Calculated properties

r2SCAN+rVV10 run on hydrogenated amorphous silicon carbide (a-SiC:H, 42 at.% H, Si40C44H60 cell), reaction Si-Si + NH3 → Si-NH2 + H-Si of one molecule with one Si-Si bond, at one 2.31 Å bond picked as typical, with the attacked Si bonded to 1 H, 2 C and 1 Si, and the leaving Si to 2 C and 2 Si at angles of 103°, 113° and 114° to the bond, with the molecule beside it, before it reacts (remark: the glass is a bond-switching model) finished: separation between the attacked Si and the departing Si = 2.31 Å, Si–N_mol distance at the attacked Si = 3.36 Å, internuclear distance r from the transferred H to the N of the attacking molecule = 1.02 Å, internuclear distance r from the migrating H to the leaving-group Si = 3.98 Å
harmonic transition-state theory on RPBE//rev-vdW-DF2 run on the reaction NiCl2* + SiH3* → NiCl* + SiH3Cl* on Ni-terminated δ-Ni2Si(100) (axes b < a < c) (remark: further bonds break past the saddle) finished: log10 of the forward reaction rate per site in s⁻¹ at unit coverages and 200 °C = 2.7, log10 of the forward reaction rate per site in s⁻¹ at unit coverages and 300 °C = 4.6, log10 of the forward reaction rate per site in s⁻¹ at unit coverages and 400 °C = 5.9, log10 of the reverse rate coefficient in s⁻¹ per surface site at 300 °C, for unit coverages of the reacting species = 7.2
DFT (r2SCAN) run on Σ9 (114)[1-10] symmetric tilt grain boundary in diamond-cubic C (remark: not checked against measurements) finished: work of separation of the perfect crystal along the grain boundary planes = 13.32 J m⁻²
DFT-PBEsol run on TiO2 in the rutile structure with Ti partially replaced by Al and Ta (1 and 1, respectively, in 8 formula units), lowest arrangement found, (110) film at +2% biaxial strain, space group P1, the ideal rutile cell's axes a ≤ b, single domain at 0 K and fixed strain (remark: the same calculation in r2SCAN+rVV10 missed its lab check; for one orientation of the dopants; the cell is polar, so this may be a frozen ferroelectric's response; undoped rutile TiO2 comes out much too soft) finished: lowest eigenvalue of ε(0) = 110, intermediate principal static dielectric constant = 165, largest principal static dielectric constant = 225
DFT (r2SCAN) run on amorphous phase of In-Ga-Zn-O with 1:3:6 cation stoichiometry, In atom (bonded to 4 O; to 5 O without the defect; 3.06 Å from the defect) at an O vacancy holding two H (charge +2; as one H on metal and a hydroxyl; the missing O was bonded to 1 In, 1 Ga and 2 Zn; nearest metals Ga at 1.9 Å, Zn at 2.0 Å, Zn at 2.2 Å, In at 3.1 Å and Ga at 3.5 Å) (remark: such values missed their lab check, which had only other elements; a learned potential made the glass; the sign means little, as η is near 1) finished: quadrupole coupling constant C_Q of ¹¹⁵In = -333 MHz, electric-field-gradient (EFG) asymmetry η = 0.92
r2SCAN+rVV10 run on amorphous Al2O3 surface with an OH density of 7.2 nm⁻², inhibitor layer of butylphosphonic acid (bound by BuPO3H2 + OH* → PC4H10O3* + H2O), 1.11 nm² cell, 0.9 molecules per nm² (remark: one patch of a glass that a learned potential made; the slab has a lower form) finished: vdW surface coverage fraction = 0.36, largest opening diameter = 6.1 Å, mean z_top of the molecules above the surface = 3.7 Å
transition-state theory on optB88-vdW//r2SCAN+rVV10 run on amorphous TiO2 with 4.1 OH per nm², reaction O-[C4H12NSi]* + Hf(NMe2)4 → O-Hf(NMe2)3* + [C4H12NSi]NMe2* (Hf(NMe2)4 = tetrakis(dimethylamido)hafnium) at a full inhibitor layer of bis(dimethylamino)dimethylsilane (bound by SiMe2(NMe2)2 + H* → SiC4H12N* + C2H7N; 2.0 per nm²), less one molecule per cell,, 1.46 nm² cell, gas at 10 Pa (remark: not checked against measurements; from a constrained structure, not a true saddle; one patch of a glass that a learned potential made; the product can fall back, so it assumes a further step that takes 1 s; the true top may be higher; with estimated vibrations) finished: base-10 logarithm of the per-site net rate in s⁻¹ at 150 °C, assuming no competing reactions = -8.2, base-10 logarithm of the per-site net rate in s⁻¹ at 250 °C, assuming no competing reactions = -5.5, base-10 logarithm of the per-site net rate in s⁻¹ at 350 °C, assuming no competing reactions = -7.1
rev-vdW-DF2 run on reaction (Cp)* → cyclo[CCHCHCHCH]* + H* on Ni/Si-terminated NiSi(111) precovered with 13.0 Si per nm², 1.16 nm² cell (remark: this method missed its lab check on clean surfaces' barriers) finished: ETS − EIS, with the adsorbed reactant as initial state = 1.39 eV, reverse reaction barrier with respect to separately adsorbed products = 1.52 eV, ETS(covered) − ETS(clean), both relative to the gas phase = 0.67 eV
PBEsol ΔSCF on r2SCAN+rVV10 geometries run on clean TiN(100) surface, surface Ti atom (bonded to 5 N, and to Cl of the adsorbate; 0.1 Å below the adsorbate-free surface's top heavy atom; one of 3 alike) beside reacted SiCl4 (split into Cl3Si (on Ti) and Cl (on Ti)), coverage 0.86 per nm² (remark: its lab check passed, but had no case like this; other products may be lower) finished: Ti 2p3/2 binding energy shift relative to the substrate peak = 0.20 eV
DFT (r2SCAN) run on ruthenium (space group P63/mmc), (0001) cleavage with B occupying interstitial sites on the fracture plane, 3.95 B per nm² or 1 per 4 primitive cells of the plane, neutral cell, cut between atomic planes 2.13 Å apart finished: rigid-body separation energy E_sep at a crack opening of 2.2 Å = 5.130 J m⁻², energy per unit area to pull the two halves far apart without relaxation = 5.540 J m⁻²
CCSD(T)//ωB97X-D3(BJ) run on gas-phase EI fragmentation ZrCl2Br2 + e⁻ → [ZrCl2Br]⁺ + Br + 2e⁻ (remark: not checked against measurements) finished: thermochemical threshold at 0 K = 12.01 eV
DFT (LDA) run on a (001) superlattice of perovskite SrTiO3 and SrHfO3, 1 and 1 cation planes in turn, stress-free, space group Pc, pseudocubic axes a ≤ b, single domain at 0 K and fixed strain (remark: the same calculation in r2SCAN+rVV10 missed its lab check; the cell is polar, so this may be a frozen ferroelectric's response; its symmetry isn't settled; omits the quantum motion that keeps real SrTiO3 non-polar) finished: relative permittivity perpendicular to the layers, evaluated between ±1 MV/cm = 46.9, polarization induced by 1 MV/cm (normal to the layers, in the stiffer sense) = 4.03 μC/cm², energy density stored at 1 MV/cm (normal to the layers, in the stiffer sense) = 2.01 J/cm³, polarization induced by 1 MV/cm (normal to the layers, in the softer sense) = 4.09 μC/cm², energy density stored at 1 MV/cm (normal to the layers, in the softer sense) = 2.04 J/cm³